Simulation summary

Compound; System; Theory; Remark; Result
gaseous (CH2SiCl2)2; name: 1,1,3,3-tetrachloro-1,3-disilacyclobutane; ωB97M-V//ωB97X-D3(BJ); -; "contribution of silicon 3p atomic orbitals to the molecular orbital holding the excess electron in the relaxed anion 37 %; contribution of chlorine 3p atomic orbitals to the molecular orbital holding the excess electron in the relaxed anion 29 %; contribution of silicon 3s atomic orbitals to the molecular orbital holding the excess electron in the relaxed anion 24 %; contribution of carbon 2p atomic orbitals to the molecular orbital holding the excess electron in the relaxed anion 6 %; excess-electron orbital RMS radius (optimised anion) 2.1 angstrom"
gaseous SiH(OH)2; name: hydridodihydroxosilicon; ωB97M-V//ωB97X-D3(BJ); -; "contribution of silicon 3p atomic orbitals to the molecular orbital holding the excess electron in the relaxed anion 53 %; contribution of silicon 3s atomic orbitals to the molecular orbital holding the excess electron in the relaxed anion 23 %; contribution of hydrogen 1s atomic orbitals to the molecular orbital holding the excess electron in the relaxed anion 10 %; contribution of oxygen 2p atomic orbitals to the molecular orbital holding the excess electron in the relaxed anion 9 %; excess-electron orbital RMS radius (optimised anion) 1.8 angstrom"
gaseous Se(SiH3)2; name: bis(silyl)selenium; ωB97M-V//ωB97X-D3(BJ); the ion is at best metastable; "contribution of silicon 3p atomic orbitals to the molecular orbital holding the excess electron in the relaxed anion 44 %; contribution of selenium 4p atomic orbitals to the molecular orbital holding the excess electron in the relaxed anion 31 %; contribution of silicon 3s atomic orbitals to the molecular orbital holding the excess electron in the relaxed anion 14 %; contribution of hydrogen 1s atomic orbitals to the molecular orbital holding the excess electron in the relaxed anion 8 %; excess-electron orbital RMS radius (optimised anion) 2.3 angstrom"
gaseous Si3Cl8; name: octachlorotrisilane; ωB97M-V//ωB97X-D3(BJ); -; "contribution of silicon 3p atomic orbitals to the molecular orbital holding the excess electron in the relaxed anion 37 %; contribution of silicon 3s atomic orbitals to the molecular orbital holding the excess electron in the relaxed anion 31 %; contribution of chlorine 3p atomic orbitals to the molecular orbital holding the excess electron in the relaxed anion 19 %; proportion of the additional electron's orbital in the relaxed negative ion not described by the free atoms' occupied shells 10 %; excess-electron orbital RMS radius (optimised anion) 2.5 angstrom"
gaseous Si(OtBu); name: (tert-butoxo)silicon; ωB97M-V//ωB97X-D3(BJ); -; "contribution of silicon 3p atomic orbitals to the molecular orbital holding the excess electron in the relaxed anion 88 %; contribution of oxygen 2p atomic orbitals to the molecular orbital holding the excess electron in the relaxed anion 8 %; excess-electron orbital RMS radius (optimised anion) 2.2 angstrom"
gaseous Si(SiCl3)Cl2; name: dichloro(trichlorosilyl)silicon; ωB97M-V//ωB97X-D3(BJ); -; "contribution of silicon 3p atomic orbitals to the molecular orbital holding the excess electron in the relaxed anion 42 %; contribution of chlorine 3p atomic orbitals to the molecular orbital holding the excess electron in the relaxed anion 28 %; contribution of silicon 3s atomic orbitals to the molecular orbital holding the excess electron in the relaxed anion 25 %; proportion of the additional electron's orbital in the relaxed negative ion not described by the free atoms' occupied shells 4 %; excess-electron orbital RMS radius (optimised anion) 2.1 angstrom"
gaseous SiMeCl2; name: dichloro(methyl)silicon; ωB97M-V//ωB97X-D3(BJ); -; "contribution of silicon 3p atomic orbitals to the molecular orbital holding the excess electron in the relaxed anion 40 %; contribution of silicon 3s atomic orbitals to the molecular orbital holding the excess electron in the relaxed anion 26 %; contribution of chlorine 3p atomic orbitals to the molecular orbital holding the excess electron in the relaxed anion 18 %; contribution of carbon 2p atomic orbitals to the molecular orbital holding the excess electron in the relaxed anion 7 %; excess-electron orbital RMS radius (optimised anion) 1.9 angstrom"
gaseous Si(SiH3); name: (silyl)silicon; ωB97M-V//ωB97X-D3(BJ); -; "contribution of silicon 3p atomic orbitals to the molecular orbital holding the excess electron in the relaxed anion 92 %; contribution of hydrogen 1s atomic orbitals to the molecular orbital holding the excess electron in the relaxed anion 6 %; excess-electron orbital RMS radius (optimised anion) 1.9 angstrom"
gaseous SiMe2(vinyl); name: dimethyl(vinyl)silicon; ωB97M-V//ωB97X-D3(BJ); -; "contribution of silicon 3p atomic orbitals to the molecular orbital holding the excess electron in the relaxed anion 59 %; contribution of silicon 3s atomic orbitals to the molecular orbital holding the excess electron in the relaxed anion 18 %; contribution of carbon 2p atomic orbitals to the molecular orbital holding the excess electron in the relaxed anion 12 %; contribution of hydrogen 1s atomic orbitals to the molecular orbital holding the excess electron in the relaxed anion 6 %; excess-electron orbital RMS radius (optimised anion) 2.0 angstrom"
gaseous SiH(OSiH3); name: hydrido(siloxo)silicon; ωB97M-V//ωB97X-D3(BJ); -; "contribution of silicon 3p atomic orbitals to the molecular orbital holding the excess electron in the relaxed anion 92 %; contribution of oxygen 2p atomic orbitals to the molecular orbital holding the excess electron in the relaxed anion 6 %; excess-electron orbital RMS radius (optimised anion) 2.1 angstrom"
gaseous Si2HCl5; name: pentachlorodisilane; ωB97M-V//ωB97X-D3(BJ); -; "contribution of silicon 3p atomic orbitals to the molecular orbital holding the excess electron in the relaxed anion 38 %; contribution of chlorine 3p atomic orbitals to the molecular orbital holding the excess electron in the relaxed anion 26 %; contribution of silicon 3s atomic orbitals to the molecular orbital holding the excess electron in the relaxed anion 25 %; proportion of the additional electron's orbital in the relaxed negative ion not described by the free atoms' occupied shells 8 %; excess-electron orbital RMS radius (optimised anion) 2.3 angstrom"
gaseous SiEtCl2; name: dichloro(ethyl)silicon; ωB97M-V//ωB97X-D3(BJ); -; "contribution of silicon 3p atomic orbitals to the molecular orbital holding the excess electron in the relaxed anion 42 %; contribution of silicon 3s atomic orbitals to the molecular orbital holding the excess electron in the relaxed anion 25 %; contribution of chlorine 3p atomic orbitals to the molecular orbital holding the excess electron in the relaxed anion 17 %; contribution of carbon 2p atomic orbitals to the molecular orbital holding the excess electron in the relaxed anion 10 %; excess-electron orbital RMS radius (optimised anion) 1.9 angstrom"
gaseous SiMeI; name: iodo(methyl)silicon; ωB97M-V//ωB97X-D3(BJ); -; "contribution of silicon 3p atomic orbitals to the molecular orbital holding the excess electron in the relaxed anion 88 %; contribution of iodine 5p atomic orbitals to the molecular orbital holding the excess electron in the relaxed anion 7 %; excess-electron orbital RMS radius (optimised anion) 2.0 angstrom"
gaseous SiH3Cl; name: chlorosilane; ωB97M-V//ωB97X-D3(BJ); the ion is at best metastable; "contribution of silicon 3p atomic orbitals to the molecular orbital holding the excess electron in the relaxed anion 53 %; contribution of chlorine 3p atomic orbitals to the molecular orbital holding the excess electron in the relaxed anion 19 %; contribution of silicon 3s atomic orbitals to the molecular orbital holding the excess electron in the relaxed anion 14 %; contribution of hydrogen 1s atomic orbitals to the molecular orbital holding the excess electron in the relaxed anion 9 %; excess-electron orbital RMS radius (optimised anion) 2.0 angstrom"
gaseous SiMe2(NEt2); name: (diethylamido)dimethylsilicon; ωB97M-V//ωB97X-D3(BJ); -; "contribution of silicon 3p atomic orbitals to the molecular orbital holding the excess electron in the relaxed anion 60 %; contribution of silicon 3s atomic orbitals to the molecular orbital holding the excess electron in the relaxed anion 20 %; contribution of hydrogen 1s atomic orbitals to the molecular orbital holding the excess electron in the relaxed anion 7 %; contribution of carbon 2p atomic orbitals to the molecular orbital holding the excess electron in the relaxed anion 7 %; excess-electron orbital RMS radius (optimised anion) 1.9 angstrom"
gaseous SiMe(NMe2)2; name: bis(dimethylamido)(methyl)silicon; ωB97M-V//ωB97X-D3(BJ); -; "contribution of silicon 3p atomic orbitals to the molecular orbital holding the excess electron in the relaxed anion 47 %; contribution of silicon 3s atomic orbitals to the molecular orbital holding the excess electron in the relaxed anion 18 %; contribution of nitrogen 2p atomic orbitals to the molecular orbital holding the excess electron in the relaxed anion 16 %; contribution of hydrogen 1s atomic orbitals to the molecular orbital holding the excess electron in the relaxed anion 6 %; contribution of carbon 2p atomic orbitals to the molecular orbital holding the excess electron in the relaxed anion 6 %; excess-electron orbital RMS radius (optimised anion) 2.0 angstrom"